{"formula": "gaseous TaCl4(SH)", "xc": "PBE0-D3(BJ)", "shortest Ta–Cl bond distance between the central atom and a ligand [angstrom]": 2.266, "largest Ta-Cl separation between central Ta and a ligand Cl [angstrom]": 2.305, "Ta-S bond length (central atom to ligand) [angstrom]": 2.363, "IAO partial charge of the central Ta atom [e]": 1.24, "Bader partial charge on the Ta centre [e]": 2.52}
{"formula": "gaseous TaCl5(PH3)⁻", "case": "doublet, anion of: pentachloro(phosphine)tantalum", "xc": "ωB97X-D3(BJ)", "shortest distance from the central tantalum atom to a ligand chlorine atom [angstrom]": 2.363, "longest center-to-ligand Ta–Cl distance [angstrom]": 2.420, "tantalum–phosphorus distance [angstrom]": 2.591, "narrowest Cl–Ta–Cl angle [°]": 89, "largest Cl–Ta–Cl bond angle [°]": 176, "θ_min(Cl–Ta–P) [°]": 75}
{"formula": "gaseous TaCl5(NMe3)⁻", "case": "doublet, anion of: pentachloro(trimethylamine)tantalum", "xc": "ωB97X-D3(BJ)", "shortest distance from the central tantalum atom to a ligand chlorine atom [angstrom]": 2.358, "longest center-to-ligand Ta–Cl distance [angstrom]": 2.425, "tantalum–nitrogen distance [angstrom]": 2.468, "narrowest Cl–Ta–Cl angle [°]": 88, "largest Cl–Ta–Cl bond angle [°]": 175, "θ_min(Cl–Ta–N) [°]": 82}
{"formula": "gaseous TaCl5(NHMe2)⁺", "case": "doublet, in loosely held pieces, cation of: pentachloro(dimethylamine)tantalum", "xc": "ωB97X-D3(BJ)", "shortest tantalum–chlorine distance [angstrom]": 2.237, "tantalum–nitrogen distance [angstrom]": 4.511}